Calculated properties

Calculations on a substitutional P impurity complexed with a substitutional P impurity in Ge-I (at the measured lattice, charge 0, D3d symmetry, local vibrational mode: the 2nd highest of 2, shared by the defect's P and P, 2-fold degenerate) with DFT-r2SCAN (remark: the cell may be too small; may depend on the cell's size and k-points) yield a kinetic energy fraction of the mode localized on the 5th largest contributor of the 6 Ge neighbors at 2.35 Å from the defect P of 0.04 and a kinetic energy fraction of the mode localized on the 6th largest contributor of the 6 Ge neighbors at 2.35 Å from the defect P of 0.04. With DFT-r2SCAN, we obtain for interstitial N in C (Fd-3m) (charge -1, C2v symmetry, local vibrational mode: the highest of 2, mainly a stretch of C-N) a fraction of the mode's kinetic energy on a C atom 1.27 Å from the defect's N atom of 0.57, a proportion of the vibrational mode's kinetic energy localised on the nitrogen of the defect of 0.41 and an angular deviation from ⟨100⟩ of the motion of the nitrogen atom in the defect of 0 deg. Calculations on Ga-site Al complexed with Ga-site B in alpha-GaN (charge +1, Cs symmetry, local vibrational mode: the 4th highest of 10 found about its light atoms, mostly of atoms other than the defect's B and Al, in a phonon gap) with DFT-r2SCAN (remark: further local modes may be missing) yield a KE(N)/KE(mode) for N at 1.53 Å from defect B (higher ratio of 2 such atoms) of 0.55, a mode kinetic energy fraction on N at 1.53 Å from the defect B atom (lower value of 2 such neighbors) of 0.22 and a fraction of the mode's kinetic energy on one N atom 1.54 Å from the defect B atom of 0.08. Calculations on C on Si's site next to interstitial H in zinc-blende SiGe (F-43m) (an ordered alloy, charge 0, C3v symmetry, local vibrational mode: the 2nd highest of 4, a bend or wag of H across its bond to C, 2-fold degenerate) with DFT-r2SCAN yield a proportion of the vibrational mode's kinetic energy localised on the hydrogen of the defect of 0.92 and a proportion of the vibrational mode's kinetic energy localised on the carbon of the defect of 0.07. Calculations on Ga-site Zn complexed with interstitial H in GaSb-I (charge 0, C3v symmetry, local vibrational mode: the 2nd highest of 2, a bend or wag of H across its bonds to Sb and Zn, 2-fold degenerate) with DFT-r2SCAN (remark: less sure, as it changed much with one k-point) yield a proportion of the vibrational mode's kinetic energy localised on the hydrogen of the defect of 0.81, a fraction of the mode's kinetic energy on a Sb atom 1.73 Å from the defect's H atom of 0.03 and a fraction of the mode's kinetic energy on a Zn atom 1.79 Å from the defect's H atom of 0.03. With DFT-r2SCAN, we obtain for In-site Mg complexed with P-site O in zinc-blende InP (charge 0, C3v symmetry, local vibrational mode: the 2nd highest of 4, 2-fold degenerate, in a phonon gap) a kinetic energy fraction of the mode localised on the 3rd largest contributor of the 3 P neighbours at 2.60 Å from the defect Mg of 0.03 and a proportion of the vibrational mode's kinetic energy localised on the magnesium of the defect of 0.02. With DFT-r2SCAN, we obtain for Li on Ga's site next to Si on Ga's site in beta-Ga2O3 (C2/m) (charge -1, at a 4-fold site of Ga and a 6-fold site of Ga, C1 symmetry, local vibrational mode: the 2nd highest of 4, mainly a stretch of O-Si) a fraction of the mode's kinetic energy on one O atom 1.66 Å from the defect Si atom of 0.39, a proportion of the vibrational mode's kinetic energy localised on the silicon of the defect of 0.34 and a fraction of the mode's kinetic energy on one O atom 1.67 Å from the defect Si atom of 0.09. With DFT-r2SCAN, we obtain for Si-site Al complexed with Si on the Hf site in hafnon (HfSiO$_{4}$) (charge -2, C1 symmetry, local vibrational mode: the 2nd highest of 2, mainly a stretch of O-Al, in a phonon gap) a fraction of the mode's kinetic energy on one O atom 1.73 Å from the defect Al atom of 0.53, a proportion of the vibrational mode's kinetic energy localised on the aluminum of the defect of 0.14, a fraction of the mode's kinetic energy on one O atom 1.75 Å from the defect Al atom of 0.07 and a fraction of the mode's kinetic energy on one O atom 1.72 Å from the defect Al atom of 0.04. With DFT-r2SCAN, we obtain for C on the Si site complexed with C-site N in 4H-SiC (4H polytype, charge 0, Cs symmetry, local vibrational mode: the highest of 3, mostly of atoms other than the defect's C and N, in a phonon gap) a fraction of the mode's kinetic energy on one C atom 1.57 Å from the defect C (larger fraction of 2 such atoms) of 0.23, a mode localisation by kinetic energy fraction on the more weakly participating of 2 C neighbours 1.57 Å from the defect's C of 0.17 and a fraction of the mode's kinetic energy on one C atom 1.58 Å from the defect C atom of 0.09. With DFT-r2SCAN, we obtain for S-site Cl complexed with interstitial H in sphalerite (ZnS) (charge 0, C2v symmetry, local vibrational mode: the 3rd highest of 4, a bend or wag of H across its bonds to Zn and Zn) a proportion of the vibrational mode's kinetic energy localised on the hydrogen of the defect of 0.96 and an angular deviation from ⟨110⟩ of the motion of the hydrogen atom in the defect of 0 deg. With DFT-r2SCAN, we obtain for S-site C complexed with a vacancy on the S sublattice in 2H-WS$_{2}$ (2H polytype, at the measured lattice, charge 0, C3v symmetry, local vibrational mode: the 2nd highest of 2) a proportion of the vibrational mode's kinetic energy localised on the carbon of the defect of 0.87, a squared amplitude of the normalized mass-weighted eigenvector on a W atom 1.97 Å from the defect C, largest of 3 such values of 0.04, a kinetic energy fraction of the mode localized on the 2nd largest contributor of the 3 W neighbors at 1.97 Å from the defect C of 0.04, a kinetic energy fraction of the mode localised on the 3rd largest contributor of the 3 W neighbours at 1.97 Å from the defect C of 0.04 and a polar angle θ of the displacement relative to c (defect C) of 0 deg. With DFT-r2SCAN, we obtain for As on the Ga site complexed with Ga-site B in zinc-blende GaAs (charge +2, Cs symmetry, local vibrational mode: the 3rd highest of 3) a proportion of the vibrational mode's kinetic energy localised on the boron of the defect of 0.93, a fraction of the mode's kinetic energy on one As atom 2.19 Å from the defect B atom of 0.02 and an angular deviation from ⟨110⟩ of the motion of the boron atom in the defect of 9 deg. Calculations on Si-site Al complexed with N-site C in Si$_{2}$N$_{2}$O (Cmc2$_{1}$) (charge 0, C1 symmetry, local vibrational mode: the only one, in a phonon gap) with DFT-r2SCAN yield a proportion of the vibrational mode's kinetic energy localised on the carbon of the defect of 0.66, a fraction of the mode's kinetic energy on one Al atom 1.96 Å from the defect C atom of 0.08, a fraction of the mode's kinetic energy on a Si atom 1.82 Å from the defect's C atom of 0.07 and a fraction of the mode's kinetic energy on a Si atom 1.81 Å from the defect's C atom of 0.04. Calculations on O-site C complexed with Al-site Ga in sapphire (Al$_{2}$O$_{3}$) (charge +3, C1 symmetry, local vibrational mode: the 2nd highest of 2, an asymmetric O-C-O stretch) with DFT-r2SCAN yield a proportion of the vibrational mode's kinetic energy localised on the carbon of the defect of 0.55, a fraction of the mode's kinetic energy on one O atom 1.43 Å from the defect C atom of 0.23, a fraction of the mode's kinetic energy on one O atom 1.41 Å from the defect C atom of 0.06 and a polar angle θ of the displacement relative to c (defect C) of 69 deg. With DFT-r2SCAN, we obtain for Si on Ga's site next to a vacancy of Ga in zinc-blende GaP (F-43m) (charge 0, Cs symmetry, local vibrational mode: the 3rd highest of 4) (remark: the ground state's spin is unsure) a proportion of the vibrational mode's kinetic energy localised on the silicon of the defect of 0.52, a squared amplitude of the normalized mass-weighted eigenvector on a P atom 2.30 Å from the defect Si, largest of 3 such values of 0.21, a kinetic energy fraction of the mode localized on the 2nd largest contributor of the 3 P neighbors at 2.30 Å from the defect Si of 0.11, a kinetic energy fraction of the mode localised on the 3rd largest contributor of the 3 P neighbours at 2.30 Å from the defect Si of 0.10 and an angular deviation from ⟨100⟩ of the motion of the silicon atom in the defect of 20 deg. Calculations on Al-site Si complexed with interstitial H in rhombohedral LaAlO$_{3}$ (R-3c) (charge 0, C1 symmetry, local vibrational mode: the 2nd highest of 3) with DFT-r2SCAN (remark: may depend on the cell's size and k-points) yield a proportion of the vibrational mode's kinetic energy localised on the hydrogen of the defect of 0.95, a fraction of the mode's kinetic energy on one O atom 1.99 Å from the defect H atom of 0.03 and a polar angle θ of the displacement relative to c (defect H) of 68 deg.